Relaxed structures from a DFT study of an In vacancy near the interface of Al2O3 on In-terminated InP(001)

They can include metastable forms and reference structures, such as a clean host or a free molecule. Learned potentials proposed many of the starting structures, and made any amorphous part.

A periodic cell (Al58H2In55O98P48, charge +2, net moment 1 μB), relaxed in r2SCAN:
261
Lattice="11.8136 0 0 0 11.8136 0 0.3338 0.4991 31.6408" pbc="T T T"
In 0.503 0.148 0.049
In 8.97 3.048 0.123
O 7.857 10.858 0.115
In 2.743 3.3 0.197
In 11.508 6.278 0.153
In 6.033 0.055 0.417
In 8.9 9.228 0.863
In 2.915 9.083 0.981
P 4.507 4.747 1.536
P 7.4 1.781 1.688
P 10.275 4.639 1.688
P 1.546 1.712 1.825
P 1.343 7.404 1.841
P 7.302 7.478 1.757
P 10.629 10.783 1.825
P 4.527 10.635 2.034
In 5.89 3.276 3.121
In 8.955 0.306 3.17
In 11.812 3.197 3.164
In 3.06 6.069 3.193
In 8.843 6.091 3.232
In 5.964 8.986 3.342
In 11.839 9.119 3.278
In 2.962 0.323 3.389
P 4.55 1.775 4.736
P 10.359 1.772 4.725
P 1.544 4.616 4.663
P 7.378 4.629 4.728
P 10.352 7.594 4.697
P 7.497 10.564 4.653
P 4.413 7.576 4.766
P 1.516 10.554 4.794
In 0.074 6.129 6.12
In 6.016 0.202 6.158
In 11.81 0.27 6.197
In 3.006 3.184 6.188
In 8.893 3.191 6.221
In 5.939 6.117 6.203
In 2.987 9.088 6.246
In 8.908 9.101 6.189
P 10.403 4.689 7.632
P 7.431 7.609 7.646
P 4.496 10.582 7.647
P 1.538 1.7 7.654
P 7.43 1.697 7.676
P 4.469 4.646 7.679
P 1.499 7.592 7.67
P 10.386 10.551 7.668
In 3.01 0.224 9.137
In 5.965 3.165 9.15
In 11.878 3.203 9.086
In 2.99 6.119 9.139
In 8.939 6.157 9.119
In 5.943 9.075 9.099
In 11.831 9.078 9.154
P 4.464 1.717 10.62
P 1.508 4.666 10.626
P 7.46 4.675 10.577
P 4.488 7.581 10.596
P 1.523 10.546 10.595
P 10.481 1.782 10.674
P 10.4 7.586 10.654
P 7.368 10.498 10.658
In 2.97 9.027 12.038
In 5.988 0.298 12.093
In 2.977 3.186 12.092
In 8.917 3.23 12.086
In 6.01 6.142 12.073
In 8.919 9.07 12.106
In 11.873 11.984 12.114
In 11.872 6.109 12.158
P 4.484 10.506 13.427
P 4.539 4.634 13.509
P 1.489 1.738 13.57
P 7.474 1.765 13.552
P 10.407 4.628 13.643
P 1.521 7.625 13.617
P 7.446 7.597 13.606
P 10.32 10.585 13.572
In 3.026 11.991 14.888
In 3.109 6.128 14.963
In 5.964 9.161 15.004
In 8.947 0.343 15.11
In 5.977 3.191 15.068
In 8.951 6.123 15.148
In 11.683 9.015 15.065
In 11.713 3.023 15.195
P 1.813 4.406 16.348
P 1.381 10.673 16.333
P 4.757 1.333 16.36
P 4.569 7.584 16.512
P 7.287 10.766 16.456
P 7.479 4.566 16.62
P 10.474 7.488 16.675
P 10.495 1.471 16.765
In 2.876 9.089 17.556
In 8.858 9.142 17.582
In 3.152 2.641 17.665
In 6.395 6.429 17.936
In 8.936 2.916 18.143
In 1.553 5.701 18.39
O 1.41 7.757 18.364
In 6.102 0.301 18.484
O 7.301 8.127 18.606
In 0.97 11.739 18.634
O 1.555 1.926 18.847
O 4.408 3.343 19.145
O 7.77 1.405 19.161
O 2.654 10.398 19.195
H 9.539 4.041 19.305
O 8.548 10.283 19.387
O 4.334 0.738 19.734
O 3.288 5.978 19.672
O 5.587 10.256 19.798
O 0.717 4.585 19.942
O 5.997 5.883 19.945
Al 0.804 8.34 19.877
O 11.133 9.248 19.94
Al 7.092 9.308 19.924
Al 4.586 4.824 20
Al 1.101 2.867 20.272
Al 3.955 10.903 20.309
O 11.587 11.675 20.298
Al 10.011 10.714 20.363
Al 4.369 2.251 20.771
O 11.777 7.074 20.845
Al 7.923 1.443 20.97
O 11.37 2.471 21
O 2.233 8.365 20.979
O 6.219 2.211 21.137
O 2.577 2.925 21.247
Al 3.049 6.847 21.194
O 9.495 0.498 21.34
Al 0.398 5.506 21.417
O 7.096 8.268 21.399
Al 6.167 6.732 21.536
O 4.706 4.046 21.584
Al 10.782 8.429 21.63
O 8.486 3.086 21.716
O 9.449 9.682 21.722
Al 11.326 0.825 21.883
O 3.145 10.667 21.951
Al 10.213 3.273 22.125
O 2.078 5.656 22.122
O 4.508 6.921 22.119
O 7.253 11.962 22.133
Al 6.684 3.687 22.151
O 4.238 1.159 22.343
O 10.838 4.926 22.368
Al 2.094 9.295 22.541
O 1.209 0.923 22.577
Al 3.02 4.079 22.604
O 6.872 5.461 22.554
O 0.272 9.158 22.64
O 9.722 7.433 22.663
Al 8.328 8.636 22.746
Al 5.909 1.071 22.833
Al 8.889 11.517 23.028
Al 2.814 12.124 23.021
O 10.773 11.519 23.293
O 10.932 2.307 23.43
O 6.427 2.691 23.591
Al 10.153 6.045 23.647
O 2.795 8.102 23.707
O 1.545 3.753 23.756
O 4.091 4.75 23.883
O 8.433 10.025 23.936
Al 1.007 2.058 23.981
Al 3.74 6.565 24.009
Al 11.742 10.283 24.007
O 8.741 1.149 24.149
O 7.511 7.736 24.065
O 1.766 10.369 24.2
Al 7.13 6.043 24.27
O 8.849 5.215 24.448
O 6.078 0.443 24.595
O 2.748 1.251 24.553
O 11.643 6.382 24.567
Al 7.247 1.756 24.827
Al 1.103 5.125 24.873
O 5.249 6.863 24.857
Al 10.223 1.639 25.085
Al 2.35 8.976 25.198
Al 8.101 8.973 25.347
O 12.013 1.446 25.419
Al 4.981 4.517 25.388
O 6.71 4.768 25.426
O 2.539 5.983 25.375
O 10.945 9.582 25.406
O 6.303 9.583 25.623
O 9.387 7.611 25.764
Al 8.449 4.143 25.898
Al 11.305 7.788 25.868
O 10.146 3.332 25.96
Al 3.641 1.388 26.079
O 4.566 2.945 26.14
Al 5.36 8.174 26.063
Al 6.027 11.257 26.068
O 7.75 2.52 26.273
O 1.196 8.331 26.343
O 3.675 8.758 26.314
O 0.989 4.292 26.449
O 9.674 0.481 26.484
O 4.512 11.808 26.762
O 8.548 9.738 26.938
Al 10.218 10.537 26.892
Al 0.703 0.987 27.006
O 4.45 5.315 26.995
Al 2.575 5.091 27.146
Al 11.353 3.602 27.235
O 11.057 6.545 27.184
Al 9.29 6.654 27.242
O 6.544 7.455 27.236
O 12.016 11.183 27.229
O 2.343 1.444 27.322
O 8.615 5.054 27.439
O 6.885 12.103 27.412
Al 8.378 1.296 27.596
Al 2.558 8.102 27.711
Al 4.774 3.643 27.898
O 11.495 2.011 28.05
O 1.895 6.442 28.093
Al 5.527 6.324 28.244
Al 7.644 8.859 28.288
O 3.031 3.801 28.379
O 10.786 9.427 28.421
Al 12.057 6.147 28.543
O 4.136 7.566 28.486
Al 5.345 12.173 28.539
O 4.848 2.078 28.635
O 6.131 4.624 28.626
O 8.822 7.474 28.678
O 6.086 9.687 28.661
O 8.567 2.683 28.777
O 11.636 4.446 28.815
O 1.974 9.533 28.827
Al 0.381 10.375 28.762
Al 3.032 1.923 28.948
Al 7.86 4.257 28.901
O 9.177 12.118 29.032
Al 10.614 1.237 29.413
O 3.652 11.953 29.352
Al 5.138 8.55 29.561
Al 10.008 8.396 29.686
O 11.468 7.125 29.801
O 8.471 9.541 29.807
O 6.071 7.078 29.92
O 11.768 11.729 29.883
Al 2.989 10.499 29.959
Al 8.006 11.209 29.994
O 6.413 12.04 30.017
O 1.721 2.172 30.165
Al 0.537 3.507 30.165
O 8.101 4.841 30.607
O 10.893 2.489 30.729
O 4.129 9.36 30.703
H 4.293 2.992 30.877
O 1.257 4.749 31.197
O 10.363 8.416 31.447
O 2.076 10.826 31.421
In 6.775 6.209 31.628

A periodic cell (Al58H2In55O98P48, charge +3), relaxed in r2SCAN:
261
Lattice="11.8136 0 0 0 11.8136 0 0.3338 0.4991 31.6408" pbc="T T T"
In 6.407 5.591 0.014
O 7.522 10.63 0.038
In 2.711 3.197 0.211
In 11.628 6.19 0.18
In 5.94 0.106 0.328
In 9.014 3.077 0.256
In 8.812 9.125 0.611
In 2.881 9.116 0.907
P 4.47 4.661 1.551
P 7.375 1.739 1.668
P 7.281 7.408 1.717
P 10.514 10.704 1.681
P 1.498 1.64 1.827
P 10.317 4.659 1.77
P 1.386 7.41 1.847
P 4.49 10.649 1.994
In 8.937 0.246 3.089
In 5.879 3.215 3.123
In 11.833 3.168 3.173
In 3.08 6.061 3.186
In 8.825 6.107 3.249
In 5.937 8.961 3.24
In 11.768 9.115 3.179
In 2.944 0.288 3.397
P 7.467 10.539 4.6
P 10.333 1.725 4.669
P 1.552 4.615 4.671
P 7.37 4.587 4.731
P 10.326 7.643 4.722
P 4.56 1.727 4.772
P 4.422 7.579 4.764
P 1.436 10.533 4.765
In 6.069 0.174 6.145
In 0.067 6.149 6.082
In 11.798 0.29 6.153
In 3.021 3.182 6.173
In 8.923 3.167 6.169
In 5.924 6.078 6.165
In 2.922 9.071 6.181
In 8.884 9.177 6.179
P 1.536 1.689 7.629
P 10.389 4.691 7.593
P 7.453 7.603 7.635
P 4.467 10.595 7.628
P 4.495 4.605 7.703
P 1.437 7.626 7.682
P 7.646 1.55 7.775
P 10.223 10.797 7.783
In 5.609 8.754 8.839
In 11.802 3.138 9.017
In 2.945 0.192 9.125
P 8.867 0.205 9.145
In 6.011 3.096 9.138
In 2.896 6.047 9.102
In 8.906 6.095 9.1
In 11.747 9.138 9.133
P 10.237 1.556 10.356
P 4.432 1.687 10.586
P 1.415 4.591 10.586
P 7.445 4.635 10.569
P 4.393 7.504 10.628
P 10.365 7.559 10.614
P 1.466 10.539 10.588
In 8.9 3.128 11.999
In 2.87 8.999 12.034
In 11.753 11.986 12.02
In 2.9 3.167 12.074
In 5.96 6.057 12.061
In 11.843 6.048 12.153
In 5.661 0.505 12.414
In 9.094 8.758 12.398
P 1.386 1.699 13.509
P 4.473 4.592 13.503
P 4.403 10.435 13.465
P 7.471 1.755 13.58
P 10.341 4.556 13.591
P 7.333 7.521 13.645
P 1.457 7.588 13.619
P 10.264 10.598 13.57
In 2.906 11.978 14.898
In 3.063 6.103 14.972
In 5.902 3.183 15.106
In 11.636 8.973 15.104
In 5.931 9.158 15.074
In 8.898 0.318 15.179
In 11.684 3.02 15.193
In 8.916 6.047 15.168
P 4.694 1.286 16.343
P 1.793 4.379 16.361
P 1.318 10.637 16.358
P 4.528 7.555 16.526
P 7.297 10.71 16.512
P 7.428 4.531 16.644
P 10.46 7.396 16.688
P 10.487 1.459 16.77
In 2.845 9.071 17.576
In 8.866 9.078 17.621
In 3.144 2.62 17.685
In 6.366 6.418 17.962
In 8.925 2.893 18.158
In 1.556 5.695 18.397
O 1.37 7.748 18.373
In 6.089 12.095 18.488
O 7.274 8.11 18.633
In 0.953 11.735 18.668
O 1.552 1.914 18.876
O 7.757 1.389 19.162
O 4.395 3.353 19.152
O 2.66 10.42 19.173
H 9.531 4.059 19.273
O 8.536 10.255 19.413
O 4.326 0.751 19.72
O 3.294 6 19.683
O 5.576 10.259 19.808
O 0.726 4.583 19.947
Al 0.748 8.313 19.887
Al 4.574 4.828 20.017
O 5.988 5.886 19.972
O 11.076 9.225 19.958
Al 7.076 9.302 19.951
Al 1.105 2.866 20.3
Al 3.946 10.921 20.308
O 11.575 11.648 20.328
Al 9.983 10.71 20.397
Al 4.358 2.251 20.785
O 11.741 7.066 20.873
Al 7.915 1.431 20.977
O 11.353 2.472 20.984
O 2.201 8.372 20.958
O 6.209 2.197 21.141
Al 3.058 6.877 21.207
O 9.48 0.497 21.344
O 2.585 2.957 21.273
Al 0.417 5.506 21.421
O 7.094 8.272 21.432
O 4.725 4.053 21.6
Al 6.166 6.739 21.564
O 8.476 3.087 21.699
Al 10.744 8.424 21.658
O 9.424 9.7 21.788
Al 11.3 0.84 21.897
O 3.116 10.682 21.925
Al 10.201 3.279 22.113
Al 6.673 3.681 22.146
O 2.087 5.679 22.119
O 4.514 6.984 22.149
O 7.243 11.947 22.137
O 4.228 1.141 22.334
O 10.855 4.921 22.358
Al 2.059 9.322 22.501
O 1.19 0.952 22.565
Al 3.042 4.124 22.637
O 6.903 5.457 22.552
O 0.243 9.17 22.637
O 9.696 7.428 22.705
Al 5.9 1.072 22.825
Al 8.298 8.638 22.808
Al 2.784 12.129 23.026
Al 8.856 11.494 23.059
O 10.737 11.541 23.316
O 10.921 2.313 23.416
O 6.432 2.692 23.589
Al 10.215 6.032 23.641
O 2.746 8.145 23.693
O 1.556 3.789 23.782
O 4.119 4.866 23.871
Al 1.007 2.087 23.977
Al 3.737 6.662 24.046
O 8.371 10.01 24.01
Al 11.713 10.303 23.995
O 7.457 7.708 24.109
O 1.738 10.455 24.137
O 8.722 1.151 24.163
Al 7.314 5.982 24.233
O 8.931 5.154 24.428
O 2.739 1.327 24.525
O 6.066 0.439 24.57
O 11.681 6.392 24.564
Al 7.228 1.761 24.837
Al 1.13 5.14 24.918
Al 10.229 1.625 25.072
O 5.11 6.897 25.107
Al 2.309 9.084 25.147
O 12.014 1.458 25.412
Al 4.99 4.791 25.428
O 6.76 4.837 25.446
O 2.573 5.984 25.436
Al 8.031 8.931 25.437
O 10.943 9.58 25.393
O 9.394 7.564 25.788
O 6.26 9.568 25.803
Al 8.483 4.111 25.914
Al 11.317 7.8 25.863
O 10.16 3.312 25.952
Al 5.941 11.276 26.034
Al 3.607 1.55 26.053
O 4.516 3.137 26.125
O 7.731 2.508 26.307
O 1.2 8.36 26.289
O 3.608 9.016 26.258
Al 5.25 8.207 26.356
O 9.675 0.451 26.474
O 0.993 4.349 26.506
O 4.473 11.953 26.726
Al 10.257 10.519 26.896
Al 0.675 1.042 27.024
O 8.617 9.685 27.002
O 4.523 5.424 27.139
Al 2.623 5.167 27.176
O 11.143 6.561 27.188
O 12.026 11.219 27.214
O 2.31 1.57 27.301
Al 11.339 3.639 27.257
Al 9.374 6.606 27.272
O 6.765 7.482 27.344
O 6.827 12.083 27.375
O 8.73 4.99 27.465
Al 8.363 1.191 27.57
Al 2.562 8.26 27.632
Al 4.799 3.735 27.893
O 11.459 2.05 28.07
O 2.032 6.568 28.115
O 4.41 7.876 28.165
Al 5.728 6.305 28.264
O 3.046 3.895 28.417
Al 7.896 8.743 28.381
O 10.89 9.377 28.399
Al 5.294 0.516 28.478
Al 0.367 6.182 28.53
O 4.818 2.186 28.617
O 6.283 4.577 28.591
O 8.797 2.593 28.768
O 11.658 4.502 28.836
O 9.008 7.365 28.777
O 1.984 9.62 28.777
Al 0.372 10.457 28.772
Al 3.001 2.023 28.927
Al 7.994 4.16 28.92
O 6.507 9.686 29.049
O 9.027 12.002 29.016
O 3.627 12.033 29.295
Al 10.37 1.339 29.373
Al 5.258 8.588 29.578
Al 10.234 8.323 29.739
O 11.705 7.168 29.822
O 11.641 11.808 29.842
O 8.774 9.469 29.936
Al 2.999 10.565 29.899
Al 7.768 10.993 29.883
O 6.334 12.156 29.935
O 5.919 6.979 29.973
O 1.713 2.218 30.171
Al 0.492 3.513 30.175
O 8.125 4.754 30.631
O 4.128 9.388 30.61
O 10.848 2.517 30.757
H 4.314 2.884 30.949
O 1.245 4.724 31.237
O 2.045 10.859 31.342
O 10.473 8.246 31.534
In 0.737 0.651 31.63

A periodic cell (Al58H2In55O98P48, charge +3), relaxed in r2SCAN:
261
Lattice="11.8136 0 0 0 11.8136 0 0.3338 0.4991 31.6408" pbc="T T T"
In 0.511 0.156 0.04
In 8.986 3.037 0.117
O 7.842 10.864 0.103
In 2.733 3.28 0.164
In 11.518 6.273 0.154
In 6.032 0.082 0.4
In 8.881 9.228 0.815
In 2.931 9.092 0.993
P 4.499 4.744 1.563
P 7.4 1.798 1.705
P 10.273 4.651 1.702
P 7.294 7.488 1.779
P 10.614 10.79 1.828
P 1.551 1.723 1.85
P 1.343 7.421 1.862
P 4.542 10.658 2.044
In 8.957 0.33 3.189
In 11.812 3.22 3.175
In 5.897 3.297 3.157
In 3.055 6.083 3.219
In 8.851 6.118 3.251
In 11.827 9.135 3.296
In 2.976 0.329 3.406
In 5.976 9.018 3.362
P 10.356 1.809 4.738
P 1.526 4.648 4.689
P 10.326 7.642 4.738
P 7.493 10.605 4.689
P 4.55 1.791 4.771
P 7.369 4.68 4.761
P 4.406 7.617 4.782
P 1.509 10.581 4.808
In 6.049 0.257 6.232
In 11.79 0.29 6.226
In 2.981 3.196 6.205
In 5.95 6.198 6.244
In 11.851 6.152 6.154
In 8.864 3.208 6.255
In 2.978 9.128 6.277
In 8.925 9.191 6.264
P 4.454 4.686 7.646
P 1.503 1.745 7.684
P 10.372 4.712 7.668
P 1.451 7.649 7.679
P 7.408 7.714 7.719
P 4.496 10.614 7.69
P 7.533 1.67 7.767
P 10.31 10.723 7.752
In 2.976 0.256 9.145
In 6.008 3.234 9.097
In 2.874 6.066 9.111
In 8.911 6.201 9.142
In 11.721 3.112 9.171
In 5.8 9.033 9.21
In 11.784 9.188 9.16
P 10.173 1.554 10.439
P 4.403 1.873 10.55
P 1.36 4.688 10.603
P 7.453 4.701 10.605
P 4.386 7.43 10.59
P 1.513 10.593 10.633
P 10.32 7.708 10.656
P 6.686 10.251 11.327
In 11.711 0.229 12.021
In 9.023 3.231 12.002
In 2.993 9.017 12.001
In 6.024 0.764 12.089
In 2.917 3.307 12.051
In 5.968 6.114 12.144
In 11.825 6.23 12.142
In 8.803 9.032 12.238
P 5.054 10.295 12.915
P 1.406 1.797 13.445
P 7.561 1.942 13.638
P 4.437 4.663 13.577
P 10.441 4.653 13.609
P 1.531 7.689 13.614
P 10.303 10.571 13.592
P 7.524 7.416 13.714
In 2.83 0.493 15.014
In 6.084 9.109 14.951
In 8.912 0.307 15.091
In 5.926 3.261 15.107
In 2.984 6.145 15.061
In 11.729 9.041 15.1
In 11.84 3.197 15.181
In 8.996 5.991 15.249
P 1.407 10.727 16.344
P 4.662 1.441 16.393
P 4.612 7.616 16.41
P 7.279 10.765 16.46
P 1.579 4.691 16.587
P 10.41 1.654 16.665
P 7.42 4.562 16.706
P 10.517 7.449 16.744
In 2.997 9.141 17.468
In 8.836 9.122 17.568
In 3.051 2.915 17.669
In 6.311 6.457 17.98
In 0.314 0.423 18.212
In 8.846 2.971 18.23
O 1.484 7.984 18.328
In 0.546 6.16 18.509
In 6.066 12.101 18.523
O 7.286 8.132 18.595
O 1.499 2.022 18.772
O 4.445 3.309 19.127
O 7.781 1.375 19.154
H 9.64 4.084 19.28
O 2.642 10.176 19.292
O 8.59 10.26 19.358
O 3.312 5.972 19.649
O 4.298 0.678 19.724
Al 1.279 9.01 19.74
O 5.609 10.247 19.805
O 0.674 4.576 19.915
Al 7.123 9.294 19.942
Al 4.552 4.816 19.988
O 6.018 5.835 19.958
O 11.376 9.333 19.965
O 11.519 11.778 20.119
Al 1.09 2.896 20.247
Al 10.067 10.662 20.342
Al 3.94 10.85 20.331
O 11.715 6.934 20.612
Al 4.356 2.217 20.748
Al 7.928 1.403 20.979
O 11.366 2.458 20.991
O 6.217 2.159 21.113
Al 3.036 6.793 21.138
O 2.236 8.323 21.073
O 2.572 2.912 21.215
O 9.492 0.439 21.346
Al 0.4 5.479 21.406
O 7.116 8.225 21.388
Al 6.154 6.708 21.544
Al 10.924 8.325 21.488
O 4.715 4 21.568
O 9.523 9.53 21.599
O 8.492 3.051 21.687
Al 11.328 0.808 21.84
O 3.144 10.628 21.976
Al 10.216 3.251 22.13
Al 6.652 3.661 22.121
O 2.067 5.631 22.127
O 4.489 6.89 22.128
O 7.257 11.932 22.142
O 4.235 1.134 22.326
O 10.876 4.877 22.401
O 1.208 0.894 22.55
O 6.872 5.426 22.546
Al 3.022 4.057 22.59
O 9.825 7.372 22.623
Al 2.122 9.236 22.615
Al 8.432 8.557 22.689
O 0.302 9.053 22.657
Al 5.904 1.043 22.824
Al 8.903 11.508 23.031
Al 2.812 12.102 23.006
O 10.797 11.454 23.227
O 10.929 2.264 23.425
O 6.44 2.659 23.566
Al 10.195 6.013 23.653
O 1.563 3.711 23.758
O 2.84 8.084 23.779
O 4.107 4.727 23.863
O 8.503 9.97 23.869
Al 1.003 2.023 23.963
Al 3.772 6.544 23.972
O 7.564 7.694 24.027
Al 11.734 10.208 23.976
O 8.754 1.114 24.164
Al 7.173 6.004 24.247
O 1.755 10.326 24.221
O 8.877 5.181 24.442
O 2.75 1.217 24.543
O 6.082 0.426 24.593
O 11.675 6.35 24.592
Al 7.252 1.741 24.815
Al 1.133 5.089 24.871
O 5.272 6.822 24.86
Al 10.232 1.627 25.096
Al 2.369 8.965 25.247
Al 8.136 8.947 25.303
O 12.019 1.427 25.416
Al 4.986 4.547 25.387
O 6.727 4.747 25.419
O 2.574 5.934 25.387
O 10.96 9.555 25.413
O 6.329 9.561 25.597
O 9.405 7.583 25.757
Al 8.458 4.124 25.896
Al 11.331 7.759 25.871
O 10.153 3.309 25.971
Al 5.38 8.151 26.046
Al 3.652 1.387 26.06
O 4.564 2.958 26.137
Al 6.038 11.235 26.061
O 7.758 2.497 26.27
O 1.214 8.311 26.383
O 3.704 8.74 26.36
O 9.692 0.464 26.496
O 1 4.273 26.458
O 4.527 11.808 26.758
O 8.562 9.714 26.917
Al 10.236 10.514 26.885
Al 0.716 0.972 26.998
O 4.469 5.318 27.02
Al 2.588 5.08 27.142
Al 11.365 3.588 27.237
O 11.067 6.532 27.197
Al 9.302 6.637 27.238
O 12.032 11.169 27.237
O 2.355 1.439 27.312
O 6.538 7.456 27.258
O 8.623 5.039 27.44
O 6.896 12.078 27.415
Al 8.387 1.279 27.591
Al 2.577 8.082 27.747
Al 4.787 3.644 27.895
O 11.52 1.999 28.063
O 1.912 6.419 28.113
Al 5.529 6.321 28.266
Al 7.657 8.842 28.273
O 3.041 3.791 28.39
O 10.795 9.42 28.431
Al 12.07 6.133 28.546
Al 5.347 12.175 28.522
O 4.859 2.078 28.637
O 4.139 7.554 28.55
O 6.142 4.619 28.65
O 8.834 7.461 28.675
O 6.118 9.688 28.69
O 8.587 2.669 28.783
O 11.635 4.435 28.823
Al 0.393 10.364 28.767
Al 3.043 1.92 28.93
Al 7.872 4.245 28.898
O 1.984 9.523 28.86
O 9.175 12.102 29.038
O 3.653 11.954 29.347
Al 10.612 1.223 29.407
Al 5.161 8.553 29.586
Al 10.019 8.381 29.682
O 11.481 7.113 29.808
O 8.487 9.525 29.822
O 6.096 7.08 29.946
O 11.776 11.722 29.892
Al 3.002 10.503 29.97
Al 7.986 11.191 29.973
O 6.404 12.047 30.013
O 1.757 2.183 30.193
Al 0.541 3.497 30.158
O 8.115 4.829 30.616
O 10.908 2.471 30.74
O 4.156 9.379 30.728
H 4.359 3.015 30.914
O 1.249 4.738 31.209
O 2.1 10.845 31.444
O 10.371 8.402 31.456
In 6.786 6.189 31.633
